With r2SCAN on HSE06 geometries, we obtain for W on Hf's site next to interstitial O in monoclinic HfO2 (P21/c) (charge +1, spin 1/2, about C1 symmetry, nucleus: O with 1 O at 2.03 Å and 3 Hf at 2.09 to 2.19 Å, 2.03 Å from the atom with the most spin) (remark: this charge is never the stable one) a ¹⁷O quadrupole coupling constant of -4.05 MHz and a local spin population from Voronoi analysis of 0.395 electrons.

With r²SCAN, we obtain for Si at the Ga position in CuAu-I ordered InGaAs2 (P-4m2, No. 115) (In and Ga in alternate (001) planes (the real alloy is mostly random), charge +1, D2d symmetry, local vibrational mode: the 2nd highest of 2) a harmonic vibrational frequency of 348 cm⁻¹, a harmonic frequency calculated in the 64-atom host supercell with one k-point of 351 cm⁻¹ and a wavenumber ν̃ in the harmonic approximation (Si-30 replacing Si-28 on the defect's Si site) of 339 cm⁻¹.

Calculations on an O atom (neighbours Zn at 1.88 Å (which has 3 O), In at 2.18 Å (5 O), In at 2.29 Å (6 O), In at 2.36 Å (6 O); 2.85 Å from the defect) at an O vacancy (charge +2; the missing O was bonded to 2 In and 1 Zn; nearest metals In at 2.4 Å, Zn at 2.5 Å, In at 2.6 Å, In at 3.3 Å and In at 3.6 Å) in a-InGaZnO (In:Ga:Zn = 10:1:1) with r2SCAN with a full core hole (remark: such values missed their lab check; a learned potential made the glass; the structure isn't a minimum in HSE06; includes a lasting rearrangement of the glass) yield an O K-edge XANES onset shift (same atom, with defect minus without) of -0.66 eV and an O K-edge XAS spectral centroid relative to that of the same atom in the absence of the defect of -0.13 eV.

With HSE06, we obtain for C on Al's site next to Mg on Al's site in α-Al2O3 (R-3c) (charge +1, spin 1/2, about C1 symmetry, nucleus: O with 4 Al at 1.87 to 2.02 Å, 2.49 Å from the atom with the most spin) a ¹⁷O principal hyperfine coupling constant (smallest in magnitude) of 0.67 MHz, a principal component of A(¹⁷O) with the second-largest magnitude of 0.77 MHz, a largest-magnitude principal value of the ¹⁷O hyperfine tensor of -55.6 MHz and an A_iso^core(¹⁷O) of 15.5 MHz.

Calculations on cubic BN (F-43m) with S on 1.56% of the N sites (1.3×10²¹ cm⁻³) (periodic array of neutral dopants, at the undoped r2SCAN lattice, no spin-orbit coupling) with TASK on r2SCAN geometries (remark: not checked against measurements) yield a relative band velocity at EF (doped/undoped, with the dopant-array band-folding correction) of 0.97, a band-unfolding weight on the Fermi surface of 97 %, a S contribution to the band at the Fermi level of 5.8 % and a Fermi-surface band character from the original atom on the dopant site, before substitution of 0.6 %.

With r²SCAN, we obtain for Ir on Zr's site in monoclinic ZrO2 (P21/c) (net spin 1 μB at charge -4 and 0 μB at charge -5) (remark: it has rearranged away from the named sites; one charge is never the lowest (negative U); this method missed its lab check) a trap level Et − Ev (4-/5-) of 3.55 eV and a trap depth Ec − Et (4-/5-) of 0.61 eV.

Calculations on interstitial Ta in Ga7AlAs8 (F-43m, No. 216) (alloy with ordered site occupancies, growth conditions best suited to forming the defect, μ_Ta − μ_Ta(elemental) = -0.51 eV) with r2SCAN with HSE06 band edges (remark: a lower state may be missing; an unsure finite-size correction; not checked against measurements) yield an E_form at the VBM (q = +5) of 3.52 eV and an E_form at the VBM (q = +4) of 3.25 eV.

With PBE0-D3(BJ)//ωB97X-D3(BJ), we obtain for the gas-phase protolysis MoF5 + HN(CH3)2 → Mo(N(CH3)2)F4 + HF (remark: the same calculation in ωB97M-V missed its lab check on transition metals' reaction enthalpies) a ΔH of reaction at 298 K of -56.9 kJ mol⁻¹.

With harmonic transition-state theory on RPBE//rev-vdW-DF2, we obtain for the CH3CH2OH* → CH2CH2OH* + H* step on rhodium(111) carrying 2.5 preadsorbed N,N'-dimethylacetamidinate (Me-amd) ligands per nm² (1.57 nm² cell, Me-amd: N,N'-dimethylacetamidinate) (remark: the reactant is unbound in this method, so this means little) a log10 of the forward rate constant in s⁻¹ at 200 °C of 1.8, a log10 of the forward rate constant in s⁻¹ at 300 °C of 3.6 and a log10 of the forward rate constant in s⁻¹ at 400 °C of 4.9.

With HISS, we obtain for interstitial H in amorphous InGaZnO4 (cooled at 270 K/ps) (168-atom sample no. 6, Fermi level at the conduction band minimum, against ½H2) (remark: a learned potential made the glass; not checked against measurements) a min. E_f over sites (charge state +1) of -1.15 eV.

Calculations on an In atom (bonded to 5 O; 3.11 Å from the defect) at interstitial H (charge +1; as a hydroxyl; nearest metals In at 2.6 Å, Ga at 2.6 Å, Ga at 2.7 Å, In at 2.9 Å and In at 2.9 Å) in amorphous In-Ga mixed oxide with a molar In-to-Ga ratio of 3:1 with r²SCAN (remark: such values missed their lab check, which had only other elements; a learned potential made the glass) yield a quadrupole coupling constant C_Q of ¹¹⁵In of -95 MHz and an asymmetry parameter η of the electric field gradient tensor of 0.87.

With PBEsol on r2SCAN geometries, we obtain for Ga on Rh's site in RhSi (Pnma) (remark: not checked against measurements) a defect formation energy of dissolved Ga, chemical potentials fixed by bulk Ga and bulk Rh of 2.38 eV.

Calculations on a SnS-type single-layer PbSnSeTe (top sublayer Sn + Te, bottom sublayer Pb + Se) (zero polar displacement, variable-cell relaxed) with GGA-PBEsol (remark: not checked against measurements; it has no polar well) yield a relative energy E_rel with the polar configuration as reference of 0.00 meV per 4-atom cell.

Calculations on the reaction Si-N + H2 → Si-H + H-N of one molecule with one Si-N bond in Hf2Si2O5N2 in non-crystalline form (at the bond site of the lowest-energy saddle point identified) with r2SCAN+rVV10 (remark: barely checked against measurements; a learned potential made the glass; probably about 0.2 eV too low, to judge by coupled cluster on molecules; the search is unsure in glasses with a metal; the attacked bond doesn't fully break; a higher saddle may lie on the way) yield an activation energy Ea from the lowest-energy pre-reaction state at the bond of 1.27 eV.

With harmonic transition-state theory on optB88-vdW//rev-vdW-DF2, we obtain for the reaction Ir(MeCp)(cod)* → Ir(cyclo[CCH2CH2CHCHCH2CH2CH])(MeCp)* + H* on Ir(111) precovered with 3.7 N per nm² (1.61 nm² cell, cod: 1,5-cyclooctadiene) (remark: the same calculation in rev-vdW-DF2 missed its lab check on clean surfaces' barriers; any barrier to entering the layer is left out) a log10 of the reactive sticking probability at 300 °C, assuming no blocking by the layer of 0.0.

With LC-ωPBE-D3(BJ)/SMD//B3LYP-D4, we obtain for the aqueous reaction H15FSi10 (SMILES F[SiH]1[SiH]2[SiH2][SiH]3[SiH2][SiH]([SiH2]2)[SiH2][SiH]1[SiH2]3) + NH2OH → H18FNOSi10 (SMILES NO[SiH](F)[SiH]1[SiH2][SiH]2[SiH2][SiH2][SiH2][SiH]([SiH2]2)[SiH2]1) (undissociated molecules at 1 mol/L in pure water, no explicit solvent) (remark: checked against only a few measurements) a ΔG_rxn at 25 °C of -40.6 kJ mol⁻¹.

With HSE06 on r2SCAN+rVV10 geometries, we obtain for Y-doped polar orthorhombic HfO2 (Pca2₁) with Y on 12.5% of cation sites and charge-compensating vacancies on 3.12% of O sites ((111) layer under equibiaxial strain of 0%, one Hf28Y4O62 special quasi-random cell, domain-wall-free switching with interchange of spacer and polar sublayers) a computed energy band gap (at the transition state) of 5.5 eV.

Calculations on a bilayer of PtSSe (S-Pt-Se from the bottom) in AbC BcA stacking (stacking sequence read from the bottom up, capital letters denote anions) with r2SCAN+rVV10 (remark: not checked against measurements) yield an energy of the top of the valence band measured from the vacuum level on the upper side, at 0.25 of the distance from Γ to K of -5.256 eV, a layer-projected weight of the valence band maximum (VBM) on layer 1 from the bottom of 60 %, a layer-projected weight of the valence band maximum (VBM) on layer 2 from the bottom of 40 %, an energy of the conduction band bottom at 0.75 of the Γ-to-K line with the top-side vacuum level set to zero of -4.215 eV, a fraction of the CBM probability density in layer 1 from the bottom of 11 % and a fraction of the CBM probability density in layer 2 from the bottom of 89 %.

Calculations on interstitial P in β-silicon carbide (q = +1, n_def = 1 × 10²⁰ cm⁻³, no scattering by free carriers) with HSE06 (partly with r2SCAN force constants) + T-matrix and Boltzmann transport (remark: the same calculation in r2SCAN missed its lab check on dopants that give free carriers; the defect's scattering is probably a little low; may not be converged in the phonon mesh; from a small supercell, whose images affect the defect strongly) yield a loss of lattice thermal conductivity (LTC) at 300 K of 65 % and an increase in thermal resistivity at 300 K of 3.4 m K/kW.

Calculations on a short-circuited IrO2(101)/ZnO(0001)/IrO2(101) capacitor with a wurtzite film and O-terminated electrodes (8 cation planes thick, rutile IrO2 strained to fit the film, abrupt single-domain model) with spin-polarized r2SCAN+rVV10 on geometries relaxed without spin (remark: the same calculation in HSE06 missed its lab check; sensitive to spin; a band edge is near the Fermi level in r2SCAN+rVV10, so carriers may spill into the film) yield a conduction-band offset from the electrode Fermi level (P away from the interface) of 0.76 eV, an n-type SBH (polarization into the interface) of -0.12 eV, a hole barrier height for polarization directed away from the interface of 0.44 eV and a depth of the valence-band maximum below the electrode Fermi level (P toward the interface) of 1.31 eV.

With HSE06 ΔSCF on r2SCAN+rVV10 geometries, we obtain for a Si atom (in a molecule with no bond to the surface; bonded to F and 3 C) of intact adsorbed SiMe3F on a-SiO2 (4.1 OH/nm²) (at a coverage of 0.69/nm²) (remark: its lab check passed, but had no case like this; one small patch, and a learned potential made the glass; the surface is metastable, as it has a lower form) a binding energy Eb of the silicon 2p3/2 level with respect to the vacuum level of the surface without adsorbates (calibrated to one measured line) of 106.62 eV and a ΔEB(Si 2p3/2) relative to the substrate line of -2.29 eV.

Calculations on the reaction TiBr4* → TiBr3* + Br* on Al-terminated γ-TiAl(110) precovered with 8.8 CH3 per nm² (slab area 1.37 × 10⁻¹⁴ cm² per cell) with rev-vdW-DF2 (remark: this method missed its lab check on clean surfaces' barriers; the surface itself rearranges; counts from the reactant's rearranged layer; the top may be too high, as its layer is in a higher form than the reactant's; the search may have missed a lower arrangement of the layer; may include a further rebuilding of the surface; the layer is metastable; only an estimate, as no saddle converged; it binds differently on the clean surface) yield a transition-state destabilization relative to the clean surface, both energies referenced to the gas (positive = less stable) of 2.35 eV.

With r2SCAN with half a core hole, we obtain for an O atom (neighbours Zn at 1.96 Å (which has 4 O), Zn at 2.04 Å (4 O), Zn at 2.05 Å (4 O), In at 2.14 Å (5 O); 2.43 Å from the defect) at an O vacancy (charge +2; the missing O was bonded to 1 In and 3 Zn; nearest metals Zn at 1.8 Å, Zn at 2.0 Å, Zn at 2.2 Å, In at 2.4 Å and Ga at 3.5 Å) in a-InGaZnO (In:Ga:Zn = 1:1:4) (1 eV smearing, energy calibration from the experimental ZnO peak position) (remark: such values missed their lab check; a learned potential made the glass) an O K-edge onset energy (σ = 0.25 Mb) of 531.67 eV, a centre of gravity of the oxygen K-edge X-ray absorption spectrum over 528–548 eV of 538.69 eV, a photon energy of the 1st of 3 absorption maxima at the oxygen K edge of 535.5 eV, an O K-edge photoabsorption peak location (no. 2 of 3) of 542.6 eV and an O K-edge absorption peak energy (3rd of 3 peaks) of 547.3 eV.

With PBE0-D3(BJ) on r2SCAN+rVV10 geometries, we obtain for the reaction Si-H + CH3OH → Si-OCH3 + H2 of one molecule with one Si-H bond in hydrogenated amorphous silicon carbide (SiC:H) with 42% H (modelled as Si40C44H60) (at one 1.5 Å bond picked for a low transition state and for a low product, with the attacked Si bonded to 1 H and 3 C, and the leaving H to 1 Si) (remark: the same calculation in r2SCAN+rVV10 missed its lab check on reaction energies; the glass is a bond-switching model) a reaction energy E_rxn (w.r.t. the isolated molecule and bare glass, by-product outgassed, negative if downhill) of -0.91 eV.